Calculated properties

compound; symmetry; system; method; remark; result
β-silicon nitride; P6₃/m; N self-interstitial, charge 0, C1 but nearly Cs symmetry, local vibrational mode: the highest of 2, mainly a stretch of N-N; HSE06 at r2SCAN's lattice; -; harmonic wavenumber 1600 cm^-1
hydroxyl-covered α-Al₂O₃(11̄02) with terminal OH at 4.1/nm² and bridge-bonded OH at 4.1/nm²; -; band of the O-H stretch of OH bonded to Al (5 modes per cell), 1.2 nm² cell; PBEsol; such values missed their lab check in r2SCAN+rVV10; intensity-weighted harmonic frequency ΣI_iω_i/ΣI_i 3755 cm^-1
m-zirconia; -; interstitial H atom neighboring Si replacing Zr, charge -1, C1 symmetry, local vibrational mode: the highest of 6, mainly a stretch of Si-H; HSE06 at r2SCAN's lattice; -; harmonic wavenumber 2696 cm^-1
diamond-cubic germanium; -; interstitial H atom neighboring In on a lattice site, at the measured lattice, charge 0, Cs symmetry, local vibrational mode: the 3rd highest of 3, a bend or wag of H across its bonds to Ge and In; PBEsol; the cell may be too small; harmonic wavenumber for a supercell of 64 lattice sites with single-k-point sampling 357 cm^-1
monoclinic hafnium oxide; P2₁/c; interstitial C atom, charge +1, C1 symmetry, local vibrational mode: the highest of 2; HSE06 at r2SCAN's lattice; its lab check passed, but had no case like this; harmonic wavenumber 1059 cm^-1
amorphous SiO₂ surface carrying 4.1 × 10¹⁴ OH/cm²; -; gain peak (mostly the O-H stretch of weakly hydrogen-bonded OH bonded to Si) in the infrared difference spectrum (after less before, reacting groups only, field normal to the surface, 20 cm-1 line width) of the step O-H* + SiMe3Cl → O-SiMe2Cl* + CH4, 1.5 nm² cell; r2SCAN+rVV10; "such values missed their lab check in r2SCAN+rVV10; one small patch, and a learned potential made the glass; the product may have lower forms"; harmonic wavenumber 3583 cm^-1
H-saturated Si₀.₅Ge₀.₅(100)-(2×1) with one H per dimerized surface atom; -; "band of the rock of CH3 bonded to N (the 3rd highest in wavenumber of 3 such; 6 modes per cell) at the reacting site after the step Si-H* + Hf(NMe2)4 → Si-Hf(NMe2)3* + HNMe2, 1.2 nm² cell"; PBEsol; "one random arrangement of the alloy; the product may have lower forms"; intensity-weighted harmonic frequency ΣI_iω_i/ΣI_i 1038 cm^-1
gaseous WH2; -; name: tungsten dihydride; ωB97X-D3(BJ); -; "harmonic normal-mode frequency no. 1 of 3 counted from the lowest 660 cm^-1; harmonic normal-mode frequency no. 2 of 3 counted from the lowest 1934 cm^-1; harmonic normal-mode frequency no. 3 of 3 counted from the lowest 1951 cm^-1"
gaseous MnO(OH); -; name: hydroxooxomanganese; ωB97X-D3(BJ); -; "harmonic normal-mode frequency no. 1 of 6 counted from the lowest 77 cm^-1; harmonic normal-mode frequency no. 2 of 6 counted from the lowest 125 cm^-1; harmonic normal-mode frequency no. 3 of 6 counted from the lowest 411 cm^-1; harmonic normal-mode frequency no. 4 of 6 counted from the lowest 534 cm^-1; harmonic normal-mode frequency no. 5 of 6 counted from the lowest 732 cm^-1; harmonic normal-mode frequency no. 6 of 6 counted from the lowest 3980 cm^-1"
zinc-blende AlAs; F-43m; Be on Al's site, charge -1, Td symmetry, local vibrational mode: the only one, 3-fold degenerate; RPBE at r2SCAN's lattice; -; harmonic wavenumber for a supercell of 64 lattice sites with single-k-point sampling 473 cm^-1
diamond cubic silicon; Fd3̄m; interstitial N atom neighboring an interstitial H atom, charge 0, C1 symmetry, local vibrational mode: the highest of 4, mainly a stretch of N-H; PBEsol at r2SCAN's lattice; the structure may be metastable in r2SCAN; harmonic wavenumber for a supercell of 64 lattice sites with single-k-point sampling 3230 cm^-1
monoclinic gallium oxide; -; P replacing Ga, charge +2, at a 4-fold site of Ga, Cs symmetry, local vibrational mode: the 3rd highest of 4; RPBE at r2SCAN's lattice; its lab check passed, but had no case like this; harmonic wavenumber 940 cm^-1
wurtzite gallium nitride; -; interstitial H atom neighboring In replacing Ga, charge -1, Cs symmetry, local vibrational mode: the 2nd highest of 3; HSE06 at r2SCAN's lattice; -; harmonic wavenumber for a supercell of 72 lattice sites with single-k-point sampling 1391 cm^-1
gaseous RhF2⁺; -; triplet, cation of: rhodium difluoride; ωB97X-D3(BJ); -; "harmonic normal-mode frequency no. 1 of 4 counted from the lowest 188 cm^-1; harmonic normal-mode frequency no. 2 of 4 counted from the lowest 188 cm^-1; harmonic normal-mode frequency no. 3 of 4 counted from the lowest 784 cm^-1; harmonic normal-mode frequency no. 4 of 4 counted from the lowest 824 cm^-1"
cubic zinc telluride; -; interstitial H atom neighboring N replacing Te, charge 0, C3v symmetry, local vibrational mode: the highest of 5, mainly a stretch of N-H; RPBE at r2SCAN's lattice; -; harmonic wavenumber for a supercell of 64 lattice sites with single-k-point sampling 3319 cm^-1
hafnium silicate; I4₁/amd; interstitial H atom neighboring P replacing Si, charge 0, Cs symmetry, local vibrational mode: the 2nd highest of 6, a bend or wag of H across its bond to P; HSE06 at r2SCAN's lattice; -; harmonic wavenumber 1526 cm^-1